{"compound": "LiMg2GaS4", "space_group": "I-42m", "method": "SG4", "CBM effective mass [m_0]": 0.29}
{"compound": "BaIn2Te2Se2", "space_group": "#5", "method": "rev-vdW-DF2", "CBM effective mass [m_0]": 0.32}
{"compound": "Sr2Sn4Te5S", "space_group": "C2/m", "method": "revTPSS", "CBM effective mass [m_0]": 0.16}
{"compound": "Cd4ZnS4Se", "space_group": "#160", "method": "PBEsol+U", "CBM effective mass [m_0]": 0.11}
{"compound": "Cd6Zn2SSe7", "space_group": "#156", "method": "HISS", "CBM effective mass [m_0]": 0.14}
{"compound": "Bi2S2Se", "space_group": "#71", "method": "DFT (r2SCAN)", "CBM effective mass [m_0]": 0.18}
{"compound": "BaZrN2O8", "space_group": "#164", "method": "HLE16", "remark": "doubtful", "CBM effective mass [m_0]": 1.02}
{"compound": "Be2Zn3CdTe6", "space_group": "P1", "method": "DFT-PBEsol", "CBM effective mass [m_0]": 0.14}